First-principles data

[r2SCAN] orthorhombic Zr11Ni4Au9 (Cmmm, #65): density of states at the Fermi level = 0.50 per eV per atom
[r2SCAN] MgZrAgZn (F-43m): density of states at the Fermi level = 0.41 per eV per atom
[r2SCAN+rVV10] GaSb4Te7 (P-3m1): density of states at the Fermi level = 0.27 per eV per atom
[r2SCAN] monoclinic CaRh3As2 (C2/m, #12): density of states at the Fermi level = 0.38 per eV per atom
[r2SCAN] monoclinic LaAg3Si2 (C2/m, #12): density of states at the Fermi level = 0.26 per eV per atom
[r2SCAN] tetragonal Zr2NbAl2 (P4/mbm, #127): density of states at the Fermi level = 0.79 per eV per atom
[r2SCAN] orthorhombic V12AlSb3 (Pmmm, #47): density of states at the Fermi level = 0.88 per eV per atom
[r2SCAN] monoclinic Y3CuZn3 (C2/m, #12): density of states at the Fermi level = 0.60 per eV per atom
[r2SCAN] hexagonal CaAg3 (P63/mmc, #194): density of states at the Fermi level = 0.34 per eV per atom
[r2SCAN] monoclinic La3Pd2In3 (C2/m, #12): density of states at the Fermi level = 0.59 per eV per atom
[r2SCAN] cubic Mg6GaO8 (Fm-3m, #225): density of states at the Fermi level = 0.27 per eV per atom
[r2SCAN] tetragonal Zr2AuZn (P4/mmm, #123): density of states at the Fermi level = 0.88 per eV per atom
[r2SCAN] monoclinic Mg8Zn2In (C2/m, #12): density of states at the Fermi level = 0.40 per eV per atom
[r2SCAN] tetragonal YNi4As2 (P42/mnm, #136): density of states at the Fermi level = 0.73 per eV per atom
[r2SCAN] tetragonal MgTiTa (P4/nmm, #129): density of states at the Fermi level = 0.80 per eV per atom
[r2SCAN+rVV10] LaSn2Bi2 (Cmcm): density of states at the Fermi level = 0.56 per eV per atom